NH3 elimination from gaseous HfF2(NH3)⁺ yielding HfF2⁺ was studied in ωB97M-V//ωB97X-D3(BJ) (remark: not checked against measurements), where its dissociation energy (T = 0 K) equals 2.60 eV.
the wet-etch step in which HCl in water breaks the Ga-N bond of the GaN cluster model Ga(OH)2(H2O)-NHGa(OH)2(H2O) (3 additional explicit water molecules, 1 M preassociated etchant, incoming ligand binds to the metal first) was studied in PBE0-D3(BJ)/SMD//B3LYP-D4 (remark: this method missed its lab check; the change with temperature is unreliable; the metal has fewer neighbors than in many solids, so may react far more easily than its film; the metal may hold too few waters; ωB97M-V's barriers on metals are below measured ones; forms with a further bridge, which can be much lower, were left out), where its log10 k (Eyring, per bond, k in s⁻¹, 80 °C, 1 M preassociated etchant) equals 3.8.
Within DFT-HSE06, a substitutional Co impurity at the Ti site in anatase (TiO2) (most stable geometry for each charge state) (remark: the supercell may bias an open shell's anisotropy; not checked against measurements) is found to have a ∂E^f/∂ε_biax, (001) plane, tensile ε > 0, q = -1, E_F = VBM of -55 meV/%, a lowest slope of formation energy vs. tensile strain among defect orientations, uniaxial stress along [100], charge -1, Fermi level at the valence band maximum of -37 meV/% and a maximum strain derivative of the defect formation energy over orientations, uniaxial tension along [100], charge state -1, Fermi level at the VBM of -6 meV/%.
Within B3LYP-D4/C-PCM, the intermediate in the aqueous cleavage of the Ge-Sn bond of GeH2(OH)-SnH3 (a cluster model of GeSn) by water (3 further explicit waters, in pure water, direct path with no adduct; at this point: with the bond broken and a new group on the center) is found to have a length of the Ge–Sn bond to the leaving group of 4.321 Å.
Within r²SCAN with semicore states, an O atom (bonded to 1 In and 2 Ga at 1.86 to 2.24 Å) in non-crystalline In–Ga–Zn oxide with [In]:[Ga]:[Zn] = 1:2:1 (no defects, quench #2) (remark: such values missed their lab check; a learned potential made the glass) is found to have a ¹⁷O NMR quadrupolar coupling parameter C_Q of 4.68 MHz.
One H2 molecule in organosilicate glass (SiCOH) with CH3/Si = 1 (Si22C22O33H66 model) (bottleneck of one cell, centre to nearest atom in the undisturbed glass: 2.13 Å, closest contact: H–H 2.26 Å, transition state) was studied in r²SCAN+rVV10 (remark: the glass is a bond-switching model), where its largest harmonic wavenumber of the guest species with the host immobilized equals 4390 cm-1, its 2nd largest harmonic wavenumber of the guest species with the host immobilized equals 330 cm-1, its 3rd highest guest harmonic frequency in the frozen-host approximation equals 320 cm-1, its 4th highest harmonic eigenfrequency of the guest with the glass immobilised equals 300 cm-1 and its 5th highest harmonic eigenfrequency of the guest with the glass immobilised equals 220 cm-1.
The reaction Mo(CO)6 → Mo(CO)5* + CO* at a full inhibitor layer of bis(dimethylamino)dimethylsilane (bound by SiMe2(NMe2)2 → SiC6H17N2* + ½ H2; 2.0 per nm²) on clean Mo(110) (at a gas pressure of 10 Pa, in a 1.54 nm² simulation cell) was studied in transition-state theory on r²SCAN+rVV10 (remark: not checked against measurements; from a constrained structure, not a true saddle; the inhibitors move aside, over an unknown barrier; the top may be a constrained point on the way into the layer; with estimated vibrations), where its lg(r_net / s⁻¹) per site, competing pathways excluded, T = 150 °C equals -5.2, its lg(r_net / s⁻¹) per site, competing pathways excluded, T = 250 °C equals -4.6 and its lg(r_net / s⁻¹) per site, competing pathways excluded, T = 350 °C equals -4.1.
Within ωB97M(2)//PBE0-D3(BJ), the gas-phase reaction SiH2I2 → SiHI2 + H is found to have a bond dissociation energy at 298 K (as an enthalpy) of 365.7 kJ mol⁻¹.